First-principles data

Gd-doped polar orthorhombic Hf0.5Zr0.5O2 (Pca2₁) with Gd on 6.25% of cation sites and charge-compensating vacancies on 1.56% of O sites, Hf15Zr15Gd2O63 SQS (one configuration), (111) film strained biaxially by +1%, collective polarization reversal with role reversal of polar and spacer layers by LDA (remark: not checked against measurements) → polarization switching barrier 35.5 meV per formula unit, end-point energy difference of the switching path (final minus initial) at fixed dopant arrangement 17.3 meV per formula unit, spontaneous polarisation along c, taken as half the switched charge 48.3 μC/cm2
two-Si-backed N dangling-bond trap near Si3N4 on polar-face GaN, 3.3 Å into the amorphous Si3N4 from interface 2, the N face, (000-1), of GaN against Si3N4, total charge 0, reaction: N-H → bare N + H on a nearby anion by HSE06 (remark: one path at one site in one model; the reactants have a lower arrangement; not checked against measurements) → energy of the initial state relative to the neutral passivated site alone 0.32 eV
clean Si(100) surface with the p(2×2) buckled-dimer reconstruction, one impact of a neutral 5 eV H atom, normal impact, in-plane distance from the aim point 1.79 Å for outermost-layer Si and 0.84 Å for Si at depth 1.4 Å, sample at 0 K, depths referenced to the topmost host atom, negative outward by r2SCAN molecular dynamics (remark: the slab is thin for this impact; one trajectory, not a mean) → projectile depth position (t = 0.3 fs) -2.51 Å, projectile depth position (t = 2.3 fs) -1.88 Å, projectile depth position (t = 4.2 fs) -1.25 Å, projectile depth position (t = 6.1 fs) -0.62 Å, projectile depth position (t = 7.9 fs) -0.01 Å, projectile depth position (t = 9.8 fs) 0.59 Å
amorphous In-Zn oxide (In:Zn = 1:2), O atom (neighbours Zn at 1.98 Å (which has 4 O), In at 2.11 Å (6 O), In at 2.13 Å (4 O), Zn at 2.26 Å (5 O); 2.56 Å from the defect) at an O vacancy (charge +1; the missing O was bonded to 4 In; nearest metals In at 1.9 Å, In at 2.0 Å, In at 2.5 Å, Zn at 2.9 Å and In at 3.0 Å) by HSE06 on r2SCAN geometries (remark: a learned potential made the glass; it may ionize in a larger cell; this form is never the stable one in HSE06) → s-projected atomic spin population (PAW sphere) 0.008 electrons, α minus β p-electron population in the atom's PAW sphere 0.058 electrons
free pair of neutral potassium and vanadium atoms, most stable electronic state found within the spin-unrestricted approach by scalar-relativistic Hartree-Fock (remark: unlike r2SCAN's) → number of spin-up minus spin-down electrons with the atoms 2 Å apart 4, number of spin-up minus spin-down electrons with the atoms 2.2 Å apart 4
the gas-phase dissociative electron attachment e⁻ + CF3CH2CHF2 → CHF2CH2CF2⁻ + F, parent molecule: 1,1,1,3,3-pentafluoropropane by PBE0-D3(BJ)//ωB97X-D3(BJ) (remark: not checked against measurements) → 0 K thermochemical threshold energy 4.22 eV
aqueous cleavage of the Si-C bond of Si(OH)3-CH2SiH3 (a cluster model of SiC or SiCO) by water (helped by NH3), explicit solvation by 3 further H2O, 1 mol dm⁻³ etchant, by an associative mechanism by r2SCAN-D4/SMD//B3LYP-D4 (remark: this method missed its lab check; the change with temperature is unreliable) → common logarithm of the transition-state theory (TST) rate per bond per second in 1 molar etchant at 80 °C -7.5
α-cristobalite SiO2(101) with 4.9 single silanols per nm², reaction O-Hf(NEtMe)3* + iPrOH → O-Hf(NEtMe)2(OiPr)* + HNEtMe (co-reactant's ligand exchange; following O-H* + Hf(NEtMe)4 → O-Hf(NEtMe)3* + HNEtMe; the grafted Hf is bonded to one O and one OH of the surface), 1.63 nm² cell by r2SCAN+rVV10 (remark: the saddle covers only part of the step) → difference in zero-point energy between the transition state and the adsorbed state -0.11 eV, zero-point correction to ETS, with the separated reactants as the zero of energy -0.07 eV